Calculations on K6Cd2O5 (Cm) with hybrid DFT (HSE06) yield a calculated minimum vertical gap between the valence and conduction bands of 2.47 eV and a bandgap calculated with spin–orbit coupling (SOC) of 2.44 eV.